Calculated properties

TASK run on InGa2Sb3 (space group Cmc2_1) finished: directionally averaged hole effective mass (harmonic mean) = 0.074 m_0
rVV10 run on In5Ga3TeSe7 (space group P3m1), Al substituting for In (Al_In) (site 5 of 5), site fraction 1/15 finished: theoretical ε(lowest unoccupied) − ε(highest occupied) = 0.000 eV
PBEsol+D3(BJ) run on LaSbP2 (space group Cm), (010) surface, film thickness 7.9 Å (remark: doubtful: it includes the strain energy of another functional's geometry) finished: surface energy γ = 1.25 J/m²
MVS run on lanthanum platinum borocarbide (space group I4/mmm), (100) surface, film thickness 9.6 Å finished: electron work function = 4.01 eV
SCAN run on orthorhombic Ba2SiO4 (space group Pnma), Rb substituting for Ba (7-fold site), 1 in 8 (remark: doubtful: it includes the strain energy of another functional's geometry) finished: energy of substitution = 5.14 eV
hybrid DFT (HSE06) run on Al4Hf2ZrC6 (space group R-3m), Sn substituting for Al (site 1 of 2), 1 in 16 finished: energy of substitution = 1.92 eV
hybrid DFT (HSE06) run on Rb2AgCl7 (space group C2/m), neutral Rb vacancy, 40-atom cell, from the pure elements (remark: doubtful: it includes the strain energy of another functional's geometry) finished: energy of formation = 5.94 eV
hybrid DFT (HSE06) run on perovskite YGaO3 (space group Pnma), (001) surface, film thickness 7.9 Å finished: theoretical band-gap energy = 4.33 eV
DFT (r2SCAN) run on La2Ni3AlGe4 (space group C222), In substituting for Ge (site 1 of 3), 1 in 12 finished: a-axis length = 5.908 Å, cell parameter along the b axis = 5.906 Å, length of lattice vector c = 10.27 Å, mean dopant–neighbour distance over the 4 closest atoms = 2.549 Å, ΔV/V (per-atom volumes) = 1.398 %
DFT (r2SCAN) run on iron monosilicide, slab model of the (110) surface, roughly 14 Å in thickness, outermost Fe sites occupied by Mn (remark: doubtful) finished: electron work function = 4.54 eV
DFT (r2SCAN) run on Ca2RhAgN (space group P4/mmm) finished: a-axis length = 5.024 Å, length of lattice vector c = 3.792 Å
PET-MAD-S 1.6 (machine-learned potential) run on Ta2V3W (space group R-3m), neutral Ta-on-vanadium antisite (Ta_V), 24-atom supercell, referenced to the pure elements finished: energy of formation = 0.48 eV